First-principles data

crystal	space group	functional	result
CsCoAsCl6	C2	r2SCAN+U+rVV10 shifted to the HSE06 gap	zero-frequency electronic refractive index 1.87; ε_inf 3.50; optical constant n at 589 nm 1.93; Δn (long-wavelength limit) 0.034; refractive-index anisotropy at 589 nm 0.045; V-number 19
C12H14CoLiN10O2	C2/c	r2SCAN+rVV10	mean Li Bader volume 3.1 Å³; mean Co Bader volume 7.7 Å³; mean C Bader volume 10.7 Å³; mean O Bader volume 19.6 Å³; mean N Bader volume 19.4 Å³; mean H Bader volume 3.7 Å³